| formula | symmetry | method | remark | θ_D from elastic constants [K] |
|---|---|---|---|---|
| AlLaAg₂ | R3̄m, rhombohedral | GGA-PBEsol | - | 219.7 |
| Cs3AuI2 | I4/mmm | LDA | - | 94.84 |
| NaLiTlSb | R3m, rhombohedral | GGA-PBEsol | doubtful: it relaxed to a cell whose proportions differ from the given one's by over 8% | 120.6 |
| Li₂ScBS₄ | I4̄, tetragonal | GGA-PBEsol | - | 326.7 |
| Cs₂MgPbSe₄ | I4̄2m, tetragonal | PBEsol+D3 | - | 150.1 |
| WMoRu₂ | P4/mmm, tetragonal | GGA-PBEsol | - | 421.1 |
| TaWN₂ | Cmc2₁, orthorhombic | GGA-PBEsol | - | 561.0 |
| HfSnSi₂O₈ | I4̄m2, tetragonal | GGA-PBEsol | - | 600.1 |